Computed values

Task: estimate the BLYP result for Al substituting for Ge in LaAu3Ge (space group P1) (1 in 7) (remark: doubtful: it includes the strain energy of another functional's geometry).
Answer: ΔE_sub -1.14 eV

Task: estimate the PET-OMat-S (machine-learned potential) result for Co substituting for Ru (14-fold site) in Ru3AuAl4 (space group Pmmm) (1 in 12).
Answer: ΔE_sub 0.54 eV